Calculated properties

Compound & Symmetry & System & Functional & Remark & Result \\
\hline
a-SiO$_2$ (4.1 OH/nm²) & - & etch step (*O)3SiF + CF4(g) → (*O)2SiF2 + *OCF3 (CF4 breaking the Si-O back bond), attack on the 1.63 Å bond of the Si with pre-reaction bonds to F (1.56 Å) and O (1.61, 1.62, 1.63 Å), in a cell of 1.45 nm² & HSE06-D3(BJ)//r²SCAN+rVV10 & one patch of a glass that a learned potential made; one site of one small amorphous model; the surface is metastable, as it has a lower form & calculated E$_g$ of the thin slab before reaction, surface states included 7.29 eV; slab valence band maximum (VBM) including surface states, relative to vacuum, before reaction -9.00 eV; E$_{LUMO}$ − E$_{vac}$ of the slab before reaction -1.71 eV; calculated transition-state bandgap of the thin slab with surface states 3.15 eV; calculated band gap of the thin slab with adsorbed products, including surface states 7.35 eV \\
a-InGaZnO$_4$ & - & O atom (bonded to 3 In and 1 Ga; 2.85 Å from the defect) at interstitial H (charge -1; as a hydroxyl; nearest metals Ga at 2.6 Å, Zn at 2.6 Å, Zn at 2.8 Å, In at 2.9 Å and In at 3.1 Å) & LAK on r²SCAN geometries & such values missed their lab check; a learned potential made the glass; metals trap two of the electrons, and in HSE06 such forms are almost never as stable as charge +1 & C_Q (e²qQ/h) of ¹⁷O 2.65 MHz \\
one Ni dopant at a first-layer Ru lattice site of the Ru(0001) slab & - & - & RPBE on rescaled rev-vdW-DF2 geometries & the same calculation in rev-vdW-DF2 missed its lab check on pure metals & E$_f$(Ni_Ru) referenced to solid Ru and FM bulk Ni -0.04 eV; segregation energy E$_{seg}$ with respect to the same type of site at a depth of 4.2 Å (negative if this site is favoured) -0.33 eV \\
hydroxylated (-111) surface of monoclinic HfO$_2$ with 2.3 terminal and 2.3 bridging OH groups per nm² & - & surface Hf atom (bonded to 6 O, and to F of the adsorbate; 1.9 Å below the adsorbate-free surface's top heavy atom) beside intact adsorbed CF4, areal coverage of 0.76 per square nanometer & PBEsol ΔSCF on r²SCAN+rVV10 geometries & its lab check passed, but had no case like this; less sure for a transition metal in a compound & Hf 4f7/2 binding energy shift relative to the substrate peak 0.22 eV \\
Si(111), with one H on each top Si atom, after replacing 5.2 H per nm² by Cl & - & removal of one surface atom as SiCl2(g), 1.15 nm² cell & HSE06//r²SCAN+rVV10 & not checked against measurements; an upper bound & E$_{rem}$, lowest value among the sites found, any ligands sourced from the surface 5.75 eV \\
4H-SiC & P6$_3$mc & Au in an interstitial position ($\mathrm{Au_{i}}$), μ$_{tot}$(q = +2) = 1 μB, μ$_{tot}$(q = +1) = 0 μB, q = +1 in a metastable atomic configuration & DD-r²SCAN & - & configuration-coordinate difference ΔQ between the q = +2 and q = +1 equilibrium geometries 1.39 amu^½ Å; peak atomic displacement for the +2/+1 charge-state pair 0.10 Å \\
a bilayer of H-MoSTe (Te-Mo-S from the bottom) on WSe2 in AbA AcA stacking & - & sites lettered from the bottom, anions in capitals, strained to a common lattice & r²SCAN+rVV10 & not checked against measurements & total energy relative to the AbA BaB configuration 74.29 meV per unit cell; interlayer gap Δz between the interfacial atomic planes 4.028 Å; Δφ (electrostatic potential in vacuum, above minus below) -1479.1 mV \\